Task: estimate the rev-vdW-DF2//r²SCAN+rVV10 result for the reaction Al(NH2)* + 2 F* → Al vacancy + AlF2(NH2)(g) at a top Al atom (originally bonded to 3 F and 3 O) on fluorinated α-phase Al₂O₃(0001) with 10.2 F per square nanometre (rebuilt surface structure, A_cell = 1.37 nm²) (remark: not checked against measurements; the surface has many rebuilt forms, and lower ones may exist).
Answer: desorption energy of the volatile etch product 4.91 eV

Q: What does rev-vdW-DF2//r²SCAN+rVV10 give for the reaction Ag(THF)* + Cl* → Ag vacancy + AgCl(THF)(g) at a top Ag atom (originally bonded to 4 Cl) on AgCl(100) surface (in-plane supercell area: 1.81 nm2) (remark: not checked against measurements; the whole slab distorted, so it may not be the real surface)?
A: The desorption energy of the volatile etch product is 1.94 eV.